Calculated properties

PtCoO2 contact on Ga2AsSb(110) | r2SCAN with HSE06 band edges (remark: this method failed its lab check) | Schottky barrier height for electrons: 0.18 eV | Schottky barrier height for holes: 0.23 eV
a-ZrO2 with a largely disordered HfPt overlayer, with 7 interfacial O atoms per nm² | DFT (r2SCAN) (remark: a learned potential made the glass) | metal work function after separation from the dielectric: 4.513 eV
AlSb(110) (F-43m) with a Cu6Sn5(001) (C2/c) overlayer | r2SCAN+rVV10 (remark: this method failed a lab check: work of separation) | work of separation per unit area: 1.22 J m⁻²
NbRh contact on InAs(100) | r2SCAN with HSE06 band edges (remark: this method failed its lab check) | Schottky barrier height for electrons: -0.22 eV | Schottky barrier height for holes: 0.47 eV
Zn0.75Mg0.25S0.0625Te0.9375/InAs, (110) orientation, at the in-plane lattice constant of InAs | HSE06 + SOC (remark: this method failed a lab check: barrier for electrons) | ΔEc (InAs relative to Zn0.75Mg0.25S0.0625Te0.9375): -1.507 eV
Y2SiO5(10-1) (C2/c) with a Rb2S5(001) (P2_12_12_1) overlayer | r2SCAN+rVV10 | work of separation per unit area: 0.61 J m⁻² | shortest film–substrate distance: 2.77 Å | potential step due to the interface dipole: -1.08 eV
3C-SiC channel with an a-Si0.8Hf0.2O1.71N0.19 dielectric | dielectric-dependent PBE0 (remark: a learned potential made the glass; this method failed its lab check) | computed band gap of the dielectric: 7.557 eV
Ag(111) in contact with ZrO2(001) (tetragonal zirconia structure) | r2SCAN+rVV10 (remark: this method failed a lab check: a work of adhesion's change between two substrates) | interface separation energy: 0.63 J m⁻² | interfacial work of adhesion (bounded above by 2γ of the metal): 0.63 J m⁻² | wetting angle θ: 119 deg [experimental value: Ag on ZrO2: work of adhesion 0.43 J/m² (liquid metal)]
N substituting for Si at the NiSi(010)/Si(001) interface, 1.69×10¹⁴/cm² | DFT (r2SCAN) (remark: another sort of site lies lower; a nearly equal site gives another shift; a lone dopant may differ; an idealized interface; this method failed its lab check) | electron barrier height: 0.62 eV | valence-band Schottky barrier: 0.16 eV
ScIr on Ge(111) | DFT (r2SCAN) | interface energy per unit area: 0.69 J m⁻²
CuAlSe2(110) (I-42d) with a Be(0001) (P6_3/mmc) overlayer | r2SCAN+rVV10 | shortest film–substrate distance: 2.20 Å | potential step due to the interface dipole: 0.88 eV
ScAl3N4(010) (Cm) [wurtzite (11-20)] with a SnO2(101) (P4_2/mnm) overlayer | r2SCAN+rVV10 | work of separation per unit area: 2.58 J m⁻² | shortest film–substrate distance: 1.72 Å | potential step due to the interface dipole: 1.84 eV
GeS(001) (Pnma) with a CdTe(110) (F-43m) overlayer | r2SCAN+rVV10 | work of separation per unit area: 0.21 J m⁻² | shortest film–substrate distance: 2.65 Å | potential step due to the interface dipole: 0.04 eV
I-42d ZnSnP2(110) on Fd-3m La2Hf2O7(110) | r2SCAN+rVV10 | work of separation per unit area: 0.82 J m⁻² | shortest film–substrate distance: 2.03 Å | potential step due to the interface dipole: 1.51 eV
Fm-3m LaS(100) on Pnma Ni2Si(001) | r2SCAN+rVV10 | work of separation per unit area: 2.18 J m⁻² | shortest film–substrate distance: 2.20 Å | Φ(LaS) − Φ(Ni2Si): -2.74 eV
Fm-3m Co(111) on P-3m1 Ge2Sb2Te5(0001) | r2SCAN+rVV10 with HSE06 band edges (remark: this method failed a lab check: a barrier's change between two metals on one substrate) | Schottky barrier height for electrons: -0.07 eV | Schottky barrier height for holes: 0.40 eV
Zr9S2(110) (I4_1/amd) with a Nb4O5(100) (P4_2/nmc) overlayer | r2SCAN+rVV10 | work of separation per unit area: 3.79 J m⁻² | shortest film–substrate distance: 2.10 Å | Φ(Nb4O5) − Φ(Zr9S2): 0.91 eV
β-Al0.75Ga1.25O3/β-Al0.75In0.25GaO3, (001) orientation, at the in-plane lattice constant of β-Al0.75Ga1.25O3 | a dielectric-dependent hybrid + SOC (remark: this method failed a lab check: barrier for holes) | ΔEv (β-Al0.75Ga1.25O3 relative to β-Al0.75In0.25GaO3): -0.045 eV
HfS2(0001) (P-3m1) with a Mo3Ga(111) (Pm-3n) overlayer | r2SCAN+rVV10 | shortest film–substrate distance: 2.43 Å | potential step due to the interface dipole: -1.14 eV
amorphous-SiO2/mostly crystalline HfO2 interface with an oxide layer of Sn and Ce in a 75:25 ratio | r2SCAN with HSE06's opening (remark: a learned potential made the glass) | computed VBM-to-CBM gap of the slab: 2.899 eV
Pm-3m ScRh3(111) on P-3m1 SnS2(0001) | r2SCAN+rVV10 with HSE06 band edges (remark: this method failed a lab check: a barrier's change between two metals on one substrate) | Schottky barrier height for electrons: 0.42 eV | Schottky barrier height for holes: 1.86 eV
TiC(100) (Fm-3m) contact to LaVO4(011) (P2_1/c) | r2SCAN+rVV10 with HSE06 band edges (remark: this method failed a lab check: a barrier's change between two metals on one substrate) | Schottky barrier height for electrons: 1.28 eV | Schottky barrier height for holes: 3.84 eV
Ni(111) (Fm-3m) with an Al2O3(0001) (R-3c) overlayer | r2SCAN+rVV10 (remark: this method missed its lab check) | bulk-crystal DC dielectric constant of the film material in the thickness direction: 11.2 | optical permittivity ε_opt of the film material (bulk crystal, along the film normal): 3.08
film of Cs2Se3(010) (Cmc2_1) on InGaP2(001) (P-4m2) [zincblende (100)] | r2SCAN+rVV10 with HSE06 band edges | ΔEv (Cs2Se3 relative to InGaP2): -1.24 eV | ΔEc (Cs2Se3 relative to InGaP2): -1.38 eV